Q: What does PET-OMat-S (machine-learned potential) give for Ti3Hf2B2C3 [Cm, No. 8] (-0.5% biaxial strain in the (010) plane)?
A: The volume is 11.7 A^3/atom.

Q: What does DFT (LDA) give for Al7Pb [R-3m, No. 166]?
A: The volume is 18.2 A^3/atom.